Formula, Space group, System, Theory, Remark, Result
pristine (101̄0) facet of Ru, -, "ordered monolayer of the carboxylic acid C5H10O2 (R-COOH → RCOO* + ½ H2, R = butyl)", BEEF-vdW on rev-vdW-DF2 geometries, "not checked against measurements; a small difference, which magnifies errors", "reaction energy per added molecule (on going from 3.49 to 4.36 per nm², negative if favourable) -2.3 eV"
Ni(CH₂CHCH₂)₂ + SiCl(CH₃)₃ → Ni(CH₂CHCH₂)Cl + Si(CH₂CHCH₂)(CH₃)₃ (gas-phase ligand exchange), -, -, ωB97X-D3(BJ), -, Ni-C distance (reacting bond in the first reactant) 1.97 Å; Ni-C Mayer bond order (reacting bond in the first reactant) 1.75; Hirshfeld charge on the Ni in the first reactant 0.10 e; Si-Cl distance (reacting bond in the second reactant) 2.08 Å; Si-Cl Mayer bond order (reacting bond in the second reactant) 1.09; Hirshfeld charge on the Si in the second reactant 0.39 e
pristine Mo(110) slab, -, "gain peak (mostly the umbrella of CH3 bonded to Al) in the infrared difference spectrum (after less before, reacting groups only, field normal to the surface, 20 cm-1 line width) of the step AlMe3 → AlMe2* + Me*, cell covering 1.1 square nanometres", r²SCAN+rVV10, not checked against measurements; the product may have lower forms, "infrared intensity gained (per cell, as that of one line of the same height) 3.6 km/mol"
"(Ca, Zr) co-doped layered hexagonal GaN with 16.7% Ca and 16.7% Zr on the cation sites, layers held flat", -, "epitaxially strained to the (0001) plane of the wurtzite phase at -2% biaxial strain, single Ga₃₂Ca₈Zr₈N₄₈ SQS", r²SCAN+rVV10, -, volume per cation site 25.35 Å³; c/a ratio 1.646; mean in-plane stress (positive if tensile) -16.2 GPa
Si(001) with an overlayer of Al₂O₃, -, Si atom (bonded to 1 H at 1.67 Å and 4 Si at 2.35 to 2.53 Å; bonded to the added H; 8.4 Å into the Si from the interface) at interstitial H (charge -1; 7.4 Å into the Si from the interface) in a stack, PBEsol ΔSCF on HSE06 geometries, atoms' shifts narrowly missed their lab check; one small model of the interface; the frozen core made Si's shifts 12% too large in test molecules, core-level Si 2p binding-energy shift (relative to the mean line inside the Si without the defect) -0.40 eV; initial-state part of the Si 2p shift (relative to the mean line inside the Si without the defect) -0.40 eV; final-state (screening) part of the Si 2p shift (relative to the mean line inside the Si without the defect) 0.00 eV
bixbyite In₂O₃, Ia3̄, "Sn–N complex (Sn_In–N_O), charge +1, spin 1/2, on the In site with 6 O at a mean 2.18 Å, about C1 symmetry, nucleus: Sn with 5 O at 2.07 to 2.11 Å and 1 N at 2.12 Å, part of the defect, 2.12 Å from the atom with the most spin", DD-PBE0 on HSE06 geometries, -, net spin on the atom (in its Voronoi cell) -0.006 electrons
amorphous Ga-Zn oxide (Ga:Zn = 5:1), -, "O atom (bonded to 2 Ga and 1 Zn; 3.09 Å from the defect) at interstitial H (charge -1; as H on metal; nearest metals Ga at 1.6 Å, Ga at 2.7 Å, Ga at 3.2 Å, Ga at 3.2 Å and Zn at 3.4 Å)", r2SCAN, "not checked against measurements; a learned potential made the glass; usually not the lowest form at this charge; includes a lasting rearrangement of the glass; without the cell's charged background, about 0.2 eV higher per unit of positive charge; with the core hole its sign may differ", initial-state O 1s binding-energy shift (relative to its element's mean in the defect-free film) 0.09 eV; initial-state O 1s binding-energy shift (relative to the same atom without the defect) -0.21 eV
amorphous Ga-Zn oxide (Ga:Zn = 1:1), -, "O atom (neighbours Ga at 1.77 Å (which has 4 O), Zn at 1.93 Å (4 O), Zn at 2.06 Å (4 O)), defect-free, quenched sample 2, 1 eV broadening, energy scale calibrated to ZnO's measured peak", LAK with a full core hole on r²SCAN geometries, not checked against measurements; a learned potential made the glass, peak cross-section of the O K-edge absorption (1st of 4 peaks) 0.79 Mb; peak cross-section of the O K-edge absorption (2nd of 4 peaks) 0.81 Mb; peak cross-section of the O K-edge absorption (3rd of 4 peaks) 0.82 Mb; peak cross-section of the O K-edge absorption (4th of 4 peaks) 0.47 Mb